{"compound": "AlNaO₆TaTi", "space_group": "R3", "method": "N12", "hole effective mass mh* harmonically averaged over directions [mₑ]": 3.552, "highest spin moment of any atom [μB]": 0.591, "mixing enthalpy with respect to R-3 NaAl₂TaO₆ and R-3 NaTi₂TaO₆ [meV atom⁻¹]": 16.82}
{"compound": "CuH₆IrK₂", "space_group": "P-3m1", "method": "DFT-HSE06", "remark": "doubtful", "hole effective mass mh* harmonically averaged over directions [mₑ]": 1.655}
{"compound": "I₂Mg", "space_group": "P3m1", "system": "freestanding sheet, 2-layer slab", "method": "r2SCAN+D3(BJ)+SOC", "hole effective mass mh* harmonically averaged over directions [mₑ]": 0.460}
{"compound": "MgPbSSe", "space_group": "C2/m", "method": "DFT-r2SCAN", "hole effective mass mh* harmonically averaged over directions [mₑ]": 0.538}
{"compound": "H₆K₂Mn", "space_group": "Fm-3m", "method": "DFT-r2SCAN", "remark": "doubtful", "hole effective mass mh* harmonically averaged over directions [mₑ]": 3.063}
{"compound": "Mg3Zn2SSe4", "space_group": "C2", "method": "PBEsol+D3(BJ)", "hole effective mass mh* harmonically averaged over directions [mₑ]": 0.412}
{"compound": "Cs3KAg2SbAs", "space_group": "Pm", "method": "DFT-r2SCAN", "hole effective mass mh* harmonically averaged over directions [mₑ]": 1.772, "polycrystalline shear modulus in the Voigt-Reuss-Hill approximation [GPa]": 6.71, "VRH-averaged elastic modulus E [GPa]": 17.83, "mixing enthalpy with respect to Pm Cs₃KAg₂Sb₂ and Pm Cs₃KAg₂As₂ [meV atom⁻¹]": -4.312, "ν_VRH": 0.329, "longitudinal sound speed in the polycrystalline material [km s⁻¹]": 2.379}
{"compound": "BaCrO₄", "space_group": "I4₁/amd", "method": "AM05", "remark": "doubtful", "hole effective mass mh* harmonically averaged over directions [mₑ]": 6.223}